- Co3NiAlGe3 (space group R3): r2SCAN meta-GGA enthalpy of formation -0.19 eV per atom
- calcium carbide-III (space group C2/m): HSE06 hybrid DFT enthalpy of formation -0.01 eV per atom; vs observed: CaC2 (C11, I4/mmm): formation enthalpy = -59.8 kJ/mol (298 K)
- AgCdGaTe3 (space group C2221): r²SCAN+rVV10 enthalpy of formation -0.36 eV per atom
- LiNb2O5 (space group Cmcm): r²SCANh enthalpy of formation -2.76 eV per atom
- Al$_{3}$Ti$_{2}$Zn$_{3}$ (space group P4mm): r2SCAN meta-GGA enthalpy of formation -0.39 eV per atom
- CdMg$_{4}$Se$_{5}$ (space group Cmc2$_{1}$): r²SCAN+rVV10 enthalpy of formation -1.31 eV per atom
- YMnSi (space group P4/nmm): r2SCAN meta-GGA enthalpy of formation -0.67 eV per atom
- MnNiSb$_{2}$ (space group P$\bar{3}$m1): r2SCAN meta-GGA enthalpy of formation -0.21 eV per atom
- YInN2 (space group Pnma): HSE06 hybrid DFT enthalpy of formation -0.76 eV per atom
- Gd7Ir2Se2 (space group Imm2): r2SCAN meta-GGA enthalpy of formation -1.11 eV per atom
- N$_{2}$Ti$_{5}$ (space group C2/c): r2SCAN meta-GGA enthalpy of formation -1.22 eV per atom
- C$_{2}$Ge$_{2}$TaTi$_{3}$ (space group P3m1): r2SCAN meta-GGA enthalpy of formation -0.81 eV per atom
- InTe$_{2}$Y$_{3}$ (space group C2/m): r²SCAN+rVV10 enthalpy of formation -1.25 eV per atom
- strontium lanthanum aluminate (space group P2$_{1}$2$_{1}$2$_{1}$): HSE06 hybrid DFT enthalpy of formation -3.24 eV per atom
- Ca$_{2}$O$_{6}$RuSc (space group P2$_{1}$/c): r2SCAN meta-GGA enthalpy of formation -2.77 eV per atom
- InMg$_{2}$N$_{4}$Sb (space group Pmn2$_{1}$): r²SCAN+rVV10 enthalpy of formation -0.49 eV per atom
- cubic Laves phase lanthanum dialuminide: r2SCAN meta-GGA enthalpy of formation -0.54 eV per atom; vs observed: formation enthalpy = -36.1 kcal/mol (298 K)
- GeNbSc (space group I4/mmm): r2SCAN meta-GGA enthalpy of formation -0.70 eV per atom
- Ga$_{2}$Mg (space group P6/mmm): r2SCAN meta-GGA enthalpy of formation -0.09 eV per atom; vs observed: Ga2Mg (phase not stated): formation enthalpy = -27.72 kJ/mol (derived from measured fusion and liquid mixing enthalpies, fusion and mixing calorimetry)
- half-Heusler YNiBi (space group F-43m): r2SCAN meta-GGA enthalpy of formation -0.76 eV per atom
- MoI3 (space group P63/mcm): r²SCAN+U+rVV10 enthalpy of formation -0.47 eV per atom; vs observed: MoI3 (phase not stated): formation enthalpy = -113 kJ/mol
- Tb6RhCd5 (space group Immm): r2SCAN meta-GGA enthalpy of formation -0.48 eV per atom
- Al$_{2}$O$_{6}$W (space group P$\bar{3}$1m): r2SCAN meta-GGA enthalpy of formation -2.83 eV per atom
- La5As4Br (space group I4/m): r²SCAN+rVV10 enthalpy of formation -1.86 eV per atom